Relaxed structures from a DFT study of one impact of a neutral 25 eV Ar atom on hydroxylated monoclinic HfO2(-111), with 2.3 terminal OH and 2.3 bridging OH per nm², after 4.6 exchanges per nm² of OH for F; incident along the normal, on a line that passes 1.81 Å from O 0.2 Å below the top and 0.91 Å from O 1.0 Å below the top

They can include metastable forms, forms that only their symmetry keeps from distorting, and reference structures, such as a clean host or a free molecule. Many lattices were held, and may come from another functional. Learned potentials proposed many of the starting structures, and made any amorphous part.

A slab (6 F, 6 H, 48 Hf and 96 O atoms), relaxed in r2SCAN with the first 39 atoms held:
156
Lattice="11.8704 0 0 -4.9449 11.0328 0 0 0 27.5" pbc="T T F"
H 5.751 0.775 2.004
H 0.148 4.439 2
H 6.411 8.122 2.001
O 6.536 0.742 2.556
O 0.933 4.409 2.553
O 7.196 8.091 2.554
H 7.313 2.317 2.789
H 1.708 5.995 2.787
H -3.897 9.674 2.787
O 7.827 3.063 3.194
O 2.221 6.74 3.193
O -3.384 10.418 3.194
O 10.59 0.437 3.717
O 4.985 4.115 3.717
O -0.62 7.793 3.717
O 4.18 0.523 3.891
O -1.425 4.201 3.891
O 4.84 7.878 3.891
O 1.743 1.992 4.309
Hf 9.5 2.307 4.263
O 8.008 5.67 4.308
Hf 3.895 5.984 4.263
O 2.403 9.348 4.307
Hf -1.71 9.662 4.263
Hf 6.26 0.164 4.485
O 8.253 0.694 4.528
Hf 3.756 2.563 4.468
Hf 0.655 3.841 4.484
O 2.648 4.372 4.528
Hf -1.849 6.241 4.467
Hf 6.92 7.519 4.484
O -2.957 8.05 4.527
Hf 4.416 9.918 4.467
Hf 0.508 0.409 4.787
Hf 6.774 4.087 4.787
Hf 1.168 7.764 4.787
O 5.817 2.115 5.188
O 0.213 5.793 5.187
O 6.478 9.47 5.187
O -0.558 2.245 5.385
O 5.708 5.922 5.385
O 0.103 9.6 5.385
O 8.514 3.205 5.74
O 2.909 6.883 5.74
O -2.697 10.559 5.74
O 3.711 2.796 6.439
O -1.894 6.474 6.438
O 4.371 10.151 6.438
O 6.626 0.158 6.819
O 1.021 3.836 6.82
O 7.286 7.513 6.819
O 0.207 0.293 6.959
O 6.472 3.971 6.959
O 0.867 7.648 6.959
Hf 5.488 1.98 7.315
Hf -0.117 5.658 7.314
Hf 6.148 9.335 7.314
O 4.212 0.399 7.575
Hf -0.265 2.288 7.584
O -1.393 4.077 7.574
Hf 6 5.966 7.584
O 4.872 7.755 7.575
Hf 0.395 9.643 7.584
O 9.64 1.665 7.753
Hf 8.52 3.488 7.764
O 4.035 5.343 7.753
Hf 2.915 7.166 7.763
O -1.57 9.02 7.753
Hf -2.69 10.843 7.763
Hf 8.381 0.096 8.023
Hf 2.775 3.774 8.023
Hf -2.83 7.451 8.023
O 1.777 1.796 8.354
O 8.042 5.474 8.354
O 2.437 9.152 8.354
O 7.24 1.953 8.558
O 1.635 5.63 8.558
O -3.97 9.308 8.558
O 4.489 2.858 8.891
O -1.116 6.535 8.891
O 5.15 10.213 8.891
O -0.259 2.631 9.614
O 6.006 6.308 9.614
O 0.401 9.986 9.614
O 8.875 3.551 9.981
O 3.27 7.229 9.981
O -2.335 10.907 9.981
O 8.053 0.014 10.163
O 2.448 3.692 10.163
O -3.157 7.369 10.163
Hf 1.456 1.713 10.477
Hf 7.721 5.39 10.477
Hf 2.116 9.068 10.477
O 0.182 0.132 10.638
O 6.448 3.81 10.638
O 0.842 7.488 10.638
Hf 7.563 2.019 10.793
Hf 1.958 5.697 10.793
Hf -3.647 9.374 10.793
Hf 4.5 3.218 10.91
Hf -1.106 6.895 10.91
Hf 5.16 10.573 10.91
O 5.633 1.396 11.011
O 0.028 5.073 11.011
O 6.293 8.751 11.01
Hf -1.258 3.496 11.198
Hf 5.008 7.174 11.199
Hf -0.598 10.852 11.199
O 9.603 1.53 11.545
O 3.998 5.208 11.545
O -1.607 8.885 11.545
O 3.214 1.667 11.736
O -2.391 5.344 11.736
O 3.875 9.022 11.736
O 0.459 2.534 12.072
O 6.724 6.212 12.072
O 1.119 9.889 12.072
O 7.63 2.524 12.799
O 2.025 6.202 12.799
O -3.581 9.879 12.799
O 4.913 3.3 13.025
O -0.692 6.977 13.025
O 5.574 10.655 13.025
O 10.276 3.409 13.322
O 4.671 7.086 13.322
O -0.934 10.764 13.322
Hf 9.364 1.431 13.677
O 2.466 3.545 13.75
Hf 3.758 5.109 13.677
O -3.139 7.223 13.75
Hf -1.847 8.786 13.677
O 3.126 10.9 13.75
Hf 3.637 1.745 13.928
Hf -1.968 5.423 13.928
Hf 4.298 9.1 13.928
Hf 0.515 2.929 14.009
Hf 6.781 6.607 14.009
Hf 1.176 10.285 14.009
O 1.745 1.169 14.449
Hf 6.526 3.194 14.352
O 8.01 4.847 14.449
Hf 0.921 6.871 14.352
O 2.405 8.524 14.449
Hf -4.685 10.549 14.352
O 5.722 1.214 14.503
O 0.117 4.891 14.503
O 6.382 8.569 14.503
O 11.149 1.403 14.724
O 5.543 5.08 14.724
O -0.062 8.758 14.724
F 8.219 2.242 15.279
F 2.614 5.92 15.279
F -2.991 9.597 15.279
F 4.276 2.876 15.526
F -1.329 6.554 15.526
F 4.937 10.232 15.526

A slab after an impact (6 F, 6 H, 48 Hf and 96 O atoms), relaxed in r2SCAN with the first 39 atoms held:
156
Lattice="11.8704 0 0 -4.9449 11.0328 0 0 0 27.5" pbc="T T F"
H 5.751 0.775 2.004
H 0.148 4.439 2
H 6.411 8.122 2.001
O 6.536 0.742 2.556
O 0.933 4.409 2.553
O 7.196 8.091 2.554
H 7.313 2.317 2.789
H 1.708 5.995 2.787
H -3.897 9.674 2.787
O 7.827 3.063 3.194
O 2.221 6.74 3.193
O -3.384 10.418 3.194
O 10.59 0.437 3.717
O 4.985 4.115 3.717
O -0.62 7.793 3.717
O 4.18 0.523 3.891
O -1.425 4.201 3.891
O 4.84 7.878 3.891
O 1.743 1.992 4.309
Hf 9.5 2.307 4.263
O 8.008 5.67 4.308
Hf 3.895 5.984 4.263
O 2.403 9.348 4.307
Hf -1.71 9.662 4.263
Hf 6.26 0.164 4.485
O 8.253 0.694 4.528
Hf 3.756 2.563 4.468
Hf 0.655 3.841 4.484
O 2.648 4.372 4.528
Hf -1.849 6.241 4.467
Hf 6.92 7.519 4.484
O -2.957 8.05 4.527
Hf 4.416 9.918 4.467
Hf 0.508 0.409 4.787
Hf 6.774 4.087 4.787
Hf 1.168 7.764 4.787
O 5.817 2.115 5.188
O 0.213 5.793 5.187
O 6.478 9.47 5.187
O -0.559 2.244 5.384
O 5.708 5.922 5.382
O 0.102 9.599 5.382
O 8.511 3.202 5.739
O 2.904 6.882 5.736
O -2.7 10.56 5.737
O 3.709 2.797 6.435
O -1.894 6.475 6.437
O 4.373 10.159 6.437
O 6.628 0.161 6.813
O 1.022 3.838 6.814
O 7.289 7.519 6.817
O 0.204 0.298 6.956
O 6.469 3.976 6.956
O 0.864 7.653 6.956
Hf 5.491 1.982 7.306
Hf -0.118 5.659 7.308
Hf 6.146 9.34 7.309
O 4.211 0.402 7.544
O 4.871 7.758 7.539
Hf -0.265 2.293 7.581
O -1.393 4.079 7.55
Hf 6.001 5.971 7.577
Hf 0.395 9.648 7.575
O 9.643 1.67 7.761
Hf 8.521 3.495 7.761
O 4.035 5.348 7.752
Hf 2.917 7.175 7.754
O -1.57 9.026 7.753
Hf -2.688 10.855 7.755
Hf 8.38 0.103 8.018
Hf 2.776 3.777 8.01
Hf -2.828 7.455 8.014
O 8.043 5.48 8.349
O 2.437 9.161 8.345
O 1.774 1.805 8.35
O 7.239 1.958 8.543
O 1.635 5.635 8.543
O -3.97 9.318 8.548
O 4.485 2.854 8.88
O -1.118 6.53 8.89
O 5.144 10.204 8.894
O -0.255 2.659 9.61
O 6.009 6.341 9.6
O 0.403 10.009 9.6
O 8.88 3.558 9.967
O 3.273 7.242 9.957
O -2.33 10.926 9.966
O -3.155 7.385 10.149
O 8.055 0.034 10.154
O 2.452 3.704 10.151
Hf 1.451 1.73 10.477
Hf 7.721 5.407 10.472
Hf 2.118 9.08 10.467
O 0.18 0.15 10.624
O 6.45 3.827 10.618
O 0.843 7.499 10.629
Hf 7.569 2.034 10.776
Hf 1.97 5.707 10.756
Hf -3.638 9.386 10.753
Hf 4.504 3.235 10.889
Hf -1.105 6.897 10.903
Hf 5.157 10.583 10.908
O 5.637 1.414 11
O 0.042 5.087 11.017
O 6.307 8.775 11.02
Hf -1.257 3.519 11.195
Hf 5.009 7.202 11.186
Hf -0.592 10.872 11.182
O 9.617 1.548 11.537
O 4.015 5.232 11.515
O -1.591 8.895 11.518
O 3.219 1.688 11.722
O -2.391 5.357 11.699
O 3.875 9.038 11.693
O 0.454 2.546 12.082
O 6.719 6.239 12.062
O 1.111 9.904 12.06
O 2.058 6.23 12.748
O -3.546 9.936 12.745
O 7.635 2.55 12.769
O 4.91 3.331 13.009
O -0.718 6.984 13.062
O 5.547 10.672 13.067
O 10.289 3.439 13.332
O 4.687 7.123 13.321
O -0.929 10.782 13.312
Hf -1.834 8.808 13.642
Hf 9.356 1.461 13.658
O 2.453 3.586 13.723
Hf 3.775 5.128 13.651
O -3.153 7.27 13.72
O 3.111 10.937 13.725
Hf 3.644 1.779 13.91
Hf 0.506 2.974 14.019
Hf -1.991 5.445 13.962
Hf 6.77 6.656 14
Hf 4.291 9.129 13.959
Hf 1.164 10.307 13.998
Hf 6.538 3.237 14.317
O 7.955 4.862 14.348
Hf 0.989 6.908 14.279
O 2.364 8.535 14.345
Hf -4.611 10.593 14.284
O 1.744 1.213 14.423
O 5.718 1.25 14.475
O 0.125 4.965 14.526
O 6.395 8.661 14.52
O 11.139 1.399 14.729
O 5.533 5.111 14.719
O -0.082 8.747 14.733
F 2.651 5.969 15.243
F -2.951 9.643 15.242
F 8.227 2.288 15.255
F 4.215 2.882 15.526
F -1.758 6.268 15.725
F 4.502 9.947 15.728
